First-principles data

- Zr₂Mo₂C₃ (C2/m), dilute-limit Cd incorporation: r²SCAN heat of solution of Cd on Zr's site 2.95 eV, heat of solution of Cd on Zr's site at saturation 2.95 eV, change of volume by one atom of Cd on Zr's site 2.0 Å³